Computed values

[PBE0-D3(BJ) on r²SCAN+rVV10 geometries] glassy AlN, one Ar atom, min.-energy site, 1 cell, d(center–nearest atom) = 1.45 Å in pristine glass, min. contact d(Ar···Al) = 2.47 Å (remark: not checked against measurements; a learned potential made the glass; bonds of the glass change; counted from a lower form of the glass): E_sol (vs. free gas, < 0 if bound) = 2.54 eV
[PBEsol on rescaled r²SCAN geometries] copper in Fm-3m, #225, freestanding 0.72 nm (100) film, 4 atomic layers thick, top surface covered by an ordered nitrogen overlayer at 7.8 atoms nm⁻², T = 300 K, current ∥ [001] (remark: not checked against measurements): ballistic conductance per unit width for a Fermi level shift of -0.2 eV = 5.90 G₀/nm, ballistic conductance per unit width for a Fermi level shift of -0.1 eV = 5.44 G₀/nm, ballistic conductance per unit width for a Fermi level shift of +0.1 eV = 5.12 G₀/nm, ballistic conductance per unit width for a Fermi level shift of +0.2 eV = 5.23 G₀/nm
[PBE0-D3(BJ)/SMD//B3LYP-D4 with no outer waters] aqueous-phase conversion of [MoO3(OH)]⁻ to [MoO2(O2)(OH)]⁻ by H2O2 with release of H2O, ligand, in any protonation state: peroxide (remark: not checked against measurements, and ωB97M-V/SMD's mean absolute error on binding constants is 8.1 log units): base-10 logarithm of the equilibrium constant at 25 °C = 3.9
[r²SCAN+rVV10] bare β-Ga2O3(010), ligand transfer O* + NbF5 → O-NbF4* + F*, which hands F to a top Ga atom (originally bonded to 3 O), 1.37 nm² cell (remark: not checked against measurements; other bonds change too; the surface is metastable, as it has a lower form): minimum ΔE_rxn over the sites sampled (separated reactants → product) = -4.76 eV
[HSE06 ΔSCF on r²SCAN geometries] non-crystalline InGaZnO4, O atom (neighbours Ga at 1.86 Å (which has 4 O), Zn at 1.97 Å (3 O), In at 2.06 Å (5 O); 2.23 Å from the defect) at an O vacancy (charge 0; the missing O was bonded to 2 Ga and 1 Zn; nearest metals In at 2.1 Å, Zn at 2.1 Å, Ga at 2.2 Å, Ga at 2.9 Å and In at 3.2 Å) (remark: not checked against measurements; a learned potential made the glass): O 1s XPS binding energy shift vs. the mean over O atoms in the defect-free film = 0.12 eV
[rev-vdW-DF2] atomic I overlayer on the Al-Sc co-terminated (111) face of Al3Sc, simulation cell of 1.16 nm² in the surface plane: work function Φ at 6.0 nm⁻² = 4.71 eV, Bader net charge per adsorbed species (mean) at 6.0/nm² = -0.62 e, work function Φ at 6.9 nm⁻² = 4.51 eV, Bader net charge per adsorbed species (mean) at 6.9/nm² = -0.63 e, work function Φ at 7.7 nm⁻² = 4.68 eV, Bader net charge per adsorbed species (mean) at 7.7/nm² = -0.61 e
[DD-PBE0] amorphous oxide of indium and tin, metal atomic ratio 5:1 (remark: a learned potential made the glass; not checked against measurements): high-frequency relative permittivity (ε∞) = 4.13
[scalar-relativistic r²SCAN] an isolated pair of neutral Br and Cs atoms, lowest electronic state found, positive if the Cs end is positive: dipole moment at a separation of 0.3 Å = -1.98 D, dipole moment at a separation of 0.35 Å = -2.63 D, dipole moment at a separation of 0.4 Å = -1.05 D, dipole moment at a separation of 0.45 Å = -1.98 D, dipole moment at a separation of 0.5 Å = 0.19 D, dipole moment at a separation of 0.6 Å = -0.45 D
[RPBE//r²SCAN+rVV10] α-cristobalite SiO2(101) with 4.9 Q3 silanols (single Si-OH) per nm², reaction O-SiMe3* + AlMe2(OiPr) → O-AlMe(OiPr)* + SiMe4 (inhibitor's displacement; following O-H* + SiMe3(NMe2) → O-SiMe3* + HNMe2; the grafted Si is bonded to one O of the surface), 1.63 nm² slab cell (remark: not checked against measurements): E_ads of the unreacted molecule (negative = bound) = -0.06 eV, reaction energy from separated reactants to separated products = -0.91 eV, reaction energy at the most stable site found, from separated reactants to separated products = -1.10 eV, E_rxn with the gaseous product still adsorbed, relative to the separated reactants = -0.56 eV, product desorption energy = -0.34 eV
[LAK with a full core hole on r²SCAN geometries] non-crystalline In-Ga oxide of metal composition In:Ga = 3:1, hydroxyl's O at interstitial H (charge +1) (remark: such values missed their lab check; a learned potential made the glass; some sites aren't minima in HSE06; some sites include a lasting rearrangement of the glass): spectral center of mass of the oxygen K-edge XAS within 528–548 eV, after 1 eV broadening and alignment to the measured ZnO peak, mean over 16 sites = 539.34 eV, centre of gravity of the oxygen K-edge X-ray absorption from 528 to 548 eV, with 1 eV broadening and the energy scale set by the measured ZnO peak, smallest of 16 site values = 538.90 eV, maximum over 16 sites of the intensity-weighted mean energy of the O K-edge absorption in the 528–548 eV range, with 1 eV broadening and calibration to the measured ZnO peak = 540.31 eV, site-to-site scatter of the normalized first moment of the O K-edge absorption spectrum (1σ, 16 sites) = 0.39 eV, O K-edge XAS centroid (528–548 eV, 1 eV broadening, calibrated to the measured ZnO peak), averaged over the 4 sites bonded to 2 In and 1 Ga = 539.59 eV, 9-site mean of the normalised first moment M1/M0 of the O K-edge XAS for absorbers bonded to 3 In (528–548 eV integration window, 1 eV broadening, calibrated against the measured ZnO peak) = 539.22 eV
[transition-state theory on rev-vdW-DF2//r²SCAN+rVV10 (no better than guessing on published processes)] bare Mo(110) versus methylated amorphous SiO2 (a model of SiOCH), with 2.8 Si-CH3 and 1.4 OH per nm², initial uptake of MoCl5 after the inhibitor acetylacetone (enol) (100 Pa; a layer with a one-molecule gap in each cell wherever it stays), precursor at 10 Pa (remark: this method missed its lab check on sticking probabilities; first steps on ideal surfaces, not a film's selectivity; one patch of a glass that a learned potential made; the slab may have a lower form; this approach missed its lab check on selectivity; uptake on Mo(110) may be too high): lg of the substrate-to-substrate uptake rate ratio, Mo(110) divided by SiOCH, T = 250 °C = 4.2, lg of the substrate-to-substrate uptake rate ratio, Mo(110) divided by SiOCH, T = 400 °C = 4.3
[transition-state theory with Eckart tunneling on PBE0-D3(BJ)//ωB97X-D3(BJ)] the gas-phase protolysis Cu(acac)2 + HI → Cu(acac)I + Hacac, Hacac: acetylacetone (enol), acac: acetylacetonate (remark: the same calculation in ωB97M-V missed its lab check on rates; overstated, as the saddle lies below the reactants): log10 rate constant (cm3 molecule-1 s-1, 100 °C, high-P limit) = -12.5, log10 rate constant (cm3 molecule-1 s-1, 200 °C, high-P limit) = -12.8, log10 rate constant (cm3 molecule-1 s-1, 300 °C, high-P limit) = -13.0, log10 rate constant (cm3 molecule-1 s-1, 400 °C, high-P limit) = -13.1
[r²SCAN with a full core hole] amorphous In-Ga-Zn oxide (In:Ga:Zn = 3:1:2), O atom (neighbours Zn at 1.97 Å (which has 4 O), Zn at 2.02 Å (4 O), In at 2.08 Å (5 O), Zn at 2.10 Å (5 O); 2.47 Å from the defect) at an O vacancy (charge +2; the missing O was bonded to 2 In and 2 Zn; nearest metals Zn at 2.1 Å, In at 2.4 Å, In at 2.5 Å, Zn at 2.5 Å and In at 3.2 Å), 1 eV broadening, energy scale calibrated to ZnO's measured peak (remark: not checked against measurements; a learned potential made the glass): oxygen K-edge photoabsorption cross section at peak 1 of 3 = 0.94 Mb, O K-edge XAS peak cross-section (peak 2 of 3) = 0.66 Mb, photoabsorption cross-section σ at the 3rd of 3 O K-edge peaks = 0.52 Mb
[HSE06 ΔSCF on r²SCAN+rVV10 geometries] NH2/NH-terminated β-Si3N4(0001) with 6.0 NH2 nm⁻² and 6.0 NH nm⁻², surface N atom (bonded to 2 H and Si, and to Ru of the adsorbate; donating an H bond to N; 0.1 Å above the adsorbate-free surface's top heavy atom) beside the adsorbed product of the step Ru(chd)(CO)3 → Ru(chd)(CO)2* + CO (chd = 1,3-cyclohexadiene), areal coverage of 0.67 per square nanometer (remark: its lab check passed, but had no case like this; the product may have lower forms): N 1s XPS peak position on a binding-energy scale zeroed at the adsorbate-free surface's vacuum level and calibrated with one measured line = 402.52 eV, N 1s relative binding energy (substrate line set to zero) = 2.09 eV
[transition-state theory on r²SCAN+rVV10] OH-terminated amorphous Al2O3 (7.2 OH nm⁻²), reaction O-H* + MoOCl4 → O-MoOCl3* + HCl at a full inhibitor layer of bis(dimethylamino)dimethylsilane (bound by SiMe2(NMe2)2 + H* → SiC4H12N* + C2H7N; 1.8 per nm²), less one molecule per cell,, supercell area 1.11 nm², p_gas = 10 Pa (remark: not checked against measurements; one patch of a glass that a learned potential made; other bonds change too; the slab has a lower form; with estimated vibrations): lg(r_net / s⁻¹) per site, competing pathways excluded, T = 250 °C = 4.2, lg(r_net / s⁻¹) per site, competing pathways excluded, T = 400 °C = 4.1, lg(r_net / s⁻¹) per site, competing pathways excluded, T = 550 °C = 4.0
[harmonic transition-state theory on optB88-vdW//rev-vdW-DF2] *HCOOH → *HCOO + *H on CH2CHCH2*-precovered Mo(110), 2.7 CH2CHCH2* nm⁻², simulation cell of 1.12 nm² in the surface plane (remark: the same calculation in rev-vdW-DF2 missed its lab check on clean surfaces' barriers; the barrier may be too high, as the path starts above the reactants' lowest state): 200 °C forward rate constant, log10(k/s⁻¹) = 9.1, 300 °C forward rate constant, log10(k/s⁻¹) = 10.0, 400 °C forward rate constant, log10(k/s⁻¹) = 10.6, 300 °C reverse rate constant per site at unit coverages, log10(k/s⁻¹) = -3.2